orthorhombic TiGeSi in Cmcm, no. 63 | r2SCAN | elongation of the equilibrium crystal shape 1.1 | flatness of the Wulff construction 1.15 | proportion of the equilibrium particle surface occupied by the dominant facet type 18 % | area-averaged γ of the equilibrium crystal shape (ECS) 1.387 J/m² | energy of formation for a particle 5 nanometres in size -0.309 eV/atom | Wulff crystal sphericity 0.95
monoclinic TiMo5 in C2/m, no. 12 | r2SCAN | elongation of the equilibrium crystal shape 1.01 | flatness of the Wulff construction 1 | area-averaged γ of the equilibrium crystal shape (ECS) 3.013 J/m² | energy of formation for a particle 5 nanometres in size 0.252 eV/atom | Wulff crystal sphericity 0.96
B31 rhodium germanide | r2SCAN | elongation of the equilibrium crystal shape 1.05 | flatness of the Wulff construction 1.19 | proportion of the equilibrium particle surface occupied by the dominant facet type 33 % | area-averaged γ of the equilibrium crystal shape (ECS) 1.518 J/m² | energy of formation for a particle 5 nanometres in size -0.375 eV/atom | Wulff crystal sphericity 0.94
hexagonal Zr3Ti2Si3 in P63/mcm, no. 193 | r2SCAN | elongation of the equilibrium crystal shape 1 | flatness of the Wulff construction 1.09 | proportion of the equilibrium particle surface occupied by the dominant facet type 33 % | area-averaged γ of the equilibrium crystal shape (ECS) 2.129 J/m² | energy of formation for a particle 5 nanometres in size -0.604 eV/atom | Wulff crystal sphericity 0.97
α-tungsten monoboride in I41/amd, no. 141 | r2SCAN | elongation of the equilibrium crystal shape 1.09 | flatness of the Wulff construction 1 | proportion of the equilibrium particle surface occupied by the dominant facet type 63 % | area-averaged γ of the equilibrium crystal shape (ECS) 2.59 J/m² | energy of formation for a particle 5 nanometres in size -0.160 eV/atom | Wulff crystal sphericity 0.91
tetragonal ThSbSe in P4/nmm, no. 129 | r²SCAN+rVV10 | elongation of the equilibrium crystal shape 1 | flatness of the Wulff construction 1 | proportion of the equilibrium particle surface occupied by the dominant facet type 41 % | area-averaged γ of the equilibrium crystal shape (ECS) 0.81 J/m² | energy of formation for a particle 5 nanometres in size -1.296 eV/atom | Wulff crystal sphericity 0.94
cubic La6Pd13Zn4 in Im-3m, no. 229 | r2SCAN | elongation of the equilibrium crystal shape 1 | flatness of the Wulff construction 1 | area-averaged γ of the equilibrium crystal shape (ECS) 1.212 J/m² | energy of formation for a particle 5 nanometres in size -0.640 eV/atom | Wulff crystal sphericity 0.98
Ca5In3 in I4/mcm | r2SCAN | elongation of the equilibrium crystal shape 1 | flatness of the Wulff construction 1.248 | proportion of the equilibrium particle surface occupied by the dominant facet type 40 % | area-averaged γ of the equilibrium crystal shape (ECS) 0.62 J/m² | energy of formation for a particle 5 nanometres in size -0.311 eV/atom | Wulff crystal sphericity 0.95
CuNiCoS4 in Imma | r²SCAN+rVV10 (remark: with most of the surface rearranged) | elongation of the equilibrium crystal shape 1.03 | flatness of the Wulff construction 1.028 | proportion of the equilibrium particle surface occupied by the dominant facet type 27 % | area-averaged γ of the equilibrium crystal shape (ECS) 1.09 J/m² | energy of formation for a particle 5 nanometres in size -0.382 eV/atom | Wulff crystal sphericity 0.96
orthorhombic HfGe in Cmcm, no. 63 | r2SCAN | elongation of the equilibrium crystal shape 1.01 | flatness of the Wulff construction 1.02 | proportion of the equilibrium particle surface occupied by the dominant facet type 74 % | area-averaged γ of the equilibrium crystal shape (ECS) 1.113 J/m² | energy of formation for a particle 5 nanometres in size -0.495 eV/atom | Wulff crystal sphericity 0.86
tetragonal Y5Al2Bi in I4/mcm, no. 140 | r²SCAN+rVV10 | elongation of the equilibrium crystal shape 1 | flatness of the Wulff construction 1.24 | proportion of the equilibrium particle surface occupied by the dominant facet type 20 % | area-averaged γ of the equilibrium crystal shape (ECS) 1.20 J/m² | energy of formation for a particle 5 nanometres in size -0.301 eV/atom | Wulff crystal sphericity 0.96
M-neodymium tantalate | r2SCAN | elongation of the equilibrium crystal shape 1.12 | flatness of the Wulff construction 1.347 | proportion of the equilibrium particle surface occupied by the dominant facet type 29 % | area-averaged γ of the equilibrium crystal shape (ECS) 1.08 J/m² | energy of formation for a particle 5 nanometres in size -3.377 eV/atom | Wulff crystal sphericity 0.92
orthorhombic NiPd2Te2 in Ibam, no. 72 | r²SCAN+rVV10 | elongation of the equilibrium crystal shape 1.09 | flatness of the Wulff construction 1.83 | proportion of the equilibrium particle surface occupied by the dominant facet type 43 % | area-averaged γ of the equilibrium crystal shape (ECS) 0.682 J/m² | energy of formation for a particle 5 nanometres in size -0.203 eV/atom | Wulff crystal sphericity 0.86
hexagonal Sc10Tl3Sb3 in P-62m, no. 189 | r²SCAN+rVV10 | elongation of the equilibrium crystal shape 1 | flatness of the Wulff construction 1.207 | proportion of the equilibrium particle surface occupied by the dominant facet type 29 % | area-averaged γ of the equilibrium crystal shape (ECS) 1.33 J/m² | energy of formation for a particle 5 nanometres in size -0.471 eV/atom | Wulff crystal sphericity 0.96
Mg2Ag5Cd in C2/m | r²SCAN+rVV10 | elongation of the equilibrium crystal shape 1.01 | flatness of the Wulff construction 1 | area-averaged γ of the equilibrium crystal shape (ECS) 1.151 J/m² | energy of formation for a particle 5 nanometres in size 0.035 eV/atom | Wulff crystal sphericity 0.94
tetragonal Pt12Si5 in P4/n, no. 85 | r2SCAN | elongation of the equilibrium crystal shape 1.09 | flatness of the Wulff construction 1 | proportion of the equilibrium particle surface occupied by the dominant facet type 41 % | area-averaged γ of the equilibrium crystal shape (ECS) 1.48 J/m² | energy of formation for a particle 5 nanometres in size -0.436 eV/atom | Wulff crystal sphericity 0.94
hexagonal KRh2Sn in P63/mmc, no. 194 | r2SCAN | elongation of the equilibrium crystal shape 1 | flatness of the Wulff construction 2.09 | proportion of the equilibrium particle surface occupied by the dominant facet type 39 % | area-averaged γ of the equilibrium crystal shape (ECS) 0.73 J/m² | energy of formation for a particle 5 nanometres in size 0.117 eV/atom | Wulff crystal sphericity 0.86
trigonal Ca3Pt2Zn2P4 in P-3m1, no. 164 | r2SCAN | elongation of the equilibrium crystal shape 1 | flatness of the Wulff construction 1.438 | proportion of the equilibrium particle surface occupied by the dominant facet type 49 % | area-averaged γ of the equilibrium crystal shape (ECS) 0.77 J/m² | energy of formation for a particle 5 nanometres in size -0.939 eV/atom | Wulff crystal sphericity 0.89
CuNi9O10 in P-1 | r²SCAN+U | elongation of the equilibrium crystal shape 1.016 | flatness of the Wulff construction 1.05 | proportion of the equilibrium particle surface occupied by the dominant facet type 35 % | area-averaged γ of the equilibrium crystal shape (ECS) 1.05 J/m² | energy of formation for a particle 5 nanometres in size -1.080 eV/atom | Wulff crystal sphericity 0.81
orthorhombic Nb3Be3B in Imm2, no. 44 | r2SCAN | elongation of the equilibrium crystal shape 1.02 | flatness of the Wulff construction 1 | proportion of the equilibrium particle surface occupied by the dominant facet type 34 % | area-averaged γ of the equilibrium crystal shape (ECS) 2.94 J/m² | energy of formation for a particle 5 nanometres in size -0.120 eV/atom | Wulff crystal sphericity 0.96
hexagonal dihafnium sulfide in P63/mmc, no. 194 | r2SCAN | elongation of the equilibrium crystal shape 1 | flatness of the Wulff construction 1.17 | proportion of the equilibrium particle surface occupied by the dominant facet type 35 % | area-averaged γ of the equilibrium crystal shape (ECS) 1.77 J/m² | energy of formation for a particle 5 nanometres in size -0.895 eV/atom | Wulff crystal sphericity 0.93
L11 PtCu | r2SCAN | elongation of the equilibrium crystal shape 1 | flatness of the Wulff construction 1.008 | area-averaged γ of the equilibrium crystal shape (ECS) 1.81 J/m² | energy of formation for a particle 5 nanometres in size 0.014 eV/atom | Wulff crystal sphericity 0.93
orthorhombic Hf4GaC2 in Cmcm, no. 63 | r²SCAN+rVV10 | elongation of the equilibrium crystal shape 1.01 | flatness of the Wulff construction 1.05 | proportion of the equilibrium particle surface occupied by the dominant facet type 45.1 % | area-averaged γ of the equilibrium crystal shape (ECS) 2.39 J/m² | energy of formation for a particle 5 nanometres in size -0.548 eV/atom | Wulff crystal sphericity 0.91
tetragonal BaAu2O4 in I41/a, no. 88 | r²SCAN+U | elongation of the equilibrium crystal shape 1.16 | flatness of the Wulff construction 1 | area-averaged γ of the equilibrium crystal shape (ECS) 1.18 J/m² | energy of formation for a particle 5 nanometres in size -1.158 eV/atom | Wulff crystal sphericity 0.94 | contribution of {001} to the surface area of the equilibrium crystal shape (ECS) 6.6 %